First-principles data

LAK on r2SCAN geometries run on a-InGaZnO (In:Ga:Zn = 10:1:1), Ga atom (neighbours O at 1.79, 1.84 and 1.85 Å; H at 1.63 Å; nearest metal In at 3.11 Å; 1.63 Å from the defect) at an O vacancy holding one H (charge +1; as H on metal; the missing O was bonded to 2 In and 1 Ga; nearest metals Ga at 2.0 Å, In at 2.4 Å, In at 2.7 Å, In at 3.1 Å and In at 3.3 Å) (remark: such values missed their lab check; a learned potential made the glass; the sign means little, as η is near 1) finished: ⁷¹Ga QCC (C_Q) = 8.6 MHz, quadrupolar asymmetry = 0.95
DD-PBE0 on HSE06 geometries run on 3C-silicon carbide (space group F-43m, No. 216), H interstitial (H(i)), 3C polytype, charge 0, spin 1/2, about Cs symmetry, nucleus: C with 4 Si at 1.88 to 1.89 Å, 3.56 Å from the atom with the most spin, mean of 3 alike (remark: this charge is never the stable one; the cell is far too small for this state) finished: carbon-13 contact hyperfine coupling = 22.8 MHz, axial component b of the carbon-13 hyperfine tensor (A∥ = a + 2b) = 0.08 MHz, Voronoi atomic spin population ρ = 0.004 electrons
HSE06-D3(BJ)//r2SCAN+rVV10 run on otherwise H-terminated Si(110), reaction Ge2H5* → GeH* + GeH4(g) (elimination from an adsorbed fragment; the group's GeH3 leaves with one of its own H atoms) at two bonded surface atoms (Si-Ge2H5 and Si-H), in-plane supercell area 1.25 nm² (remark: not checked against measurements) finished: reaction energy including product desorption = 1.74 eV, ΔE_rxn (adsorbed products, before desorption) = 1.33 eV, energy cost of desorbing the gaseous product from the surface = 0.41 eV
HSE06 run on AlSb (aluminum antimonide), substitutional N impurity at the Sb site (NSb), zero net charge finished: onsite force constant Φ_ii of the nitrogen atom along any direction = 9.9 eV/Å²
r2SCAN run on w-Al0.75Sc0.25N:Gd with Gd at 12.5% of cation sites, stress-free, Al30Sc12Gd6N48 SQS supercell, one configuration (remark: the same calculation in HSE06 missed its lab check; 4f levels left out) finished: theoretical band gap E_g (counting any defect levels) = 3.4 eV
ωB97M(2)//PBE0-D3(BJ) run on gas-phase reaction SiH3(NiPr2) → SiH3(NHiPr) + propene (remark: not checked against measurements) finished: ΔH_rxn at 298 K = 64.3 kJ mol⁻¹
r2SCAN with semicore states run on reduced-density amorphous InGaZnO4 (ρ = 5.53 g cm⁻³), O atom (bonded to 2 In and 1 Ga at 1.81 to 2.18 Å), pristine structure from quench run 8 (remark: such values missed their lab check; a learned potential made the glass; the sign means little, as η is near 1) finished: ¹⁷O NMR quadrupolar coupling parameter C_Q = 5.07 MHz
CCSD(T)//ωB97X-D3(BJ) run on gas-phase ion-pair formation e⁻ + SnMe2F → SnMeF⁺ + CH3⁻ + e⁻ (remark: not checked against measurements) finished: thermodynamic threshold energy at 0 K = 9.94 eV
HSE06 run on nitrogen in place of oxygen plus added hydrogen close to where amorphous Al2O3 meets the (001) surface of bixbyite-phase In2O3, 0.1 Å from interface 1, on the bixbyite In2O3 side (remark: one site in one model; includes a wider rearrangement of the stack; not checked against measurements) finished: energy released on binding a free H atom with the Fermi level in the middle of the band gap of bixbyite In2O3 = 4.11 eV
transition-state theory on HSE06-D3(BJ)//r2SCAN+rVV10 run on amorphous SiO2 with 4.1 OH per nm², diethyl disulfide adsorbed, 1.45 nm² cell (remark: not checked against measurements; one patch of a glass that a learned potential made; the slab has a lower form) finished: k_B T² d ln k_des/dT for molecular desorption at 250 °C = 1.08 eV, lg(k_des/s⁻¹), molecular desorption, T = 150 °C = 4.1, lg(k_des/s⁻¹), molecular desorption, T = 250 °C = 6.6, lg(k_des/s⁻¹), molecular desorption, T = 350 °C = 8.2, lg(k_des/s⁻¹), molecular desorption, T = 450 °C = 9.4
r2SCAN+rVV10 on rescaled r2SCAN geometries run on CuAl2 (copper dialuminide) (space group I4/mcm, No. 140), V_Al–I complex, 4 Cu and 11 Al around the I atom, energy to form the vacancy counted, I2 gas as the I source, removed Al placed in a pure Al reservoir (remark: not checked against measurements) finished: E_sol (no ZPE) = 2.55 eV, ZPE-corrected solution energy (ZPE from r2SCAN) = 2.56 eV
rev-vdW-DF2//r2SCAN+rVV10 run on a-Ta2O5 with an OH site density of 4.7 sites/nm², reaction MoO2Br2 → MoO2Br* + Br*, in-plane cell area 1.27 nm² (remark: r2SCAN+rVV10 missed its lab check on barriers; a higher saddle may lie on the way; includes a surface proton's move; one patch of a glass that a learned potential made; other bonds change too; the saddle may be that of another motion; the slab has a lower form) finished: activation barrier from the adsorbed state = 0.12 eV